Calculations on Fr3Pb2F7 (I4/mmm) with r2SCAN yield a shortest Pb–F bond length of 2.40 angstrom and a shortest Fr–F bond length of 2.96 angstrom.
With r2SCAN, we obtain for Pd4CuAu3 (I4/mmm) a shortest Pd–Au bond length of 2.74 angstrom, a shortest Pd–Cu bond length of 2.74 angstrom and an Au–Au nearest-neighbor distance of 2.80 angstrom.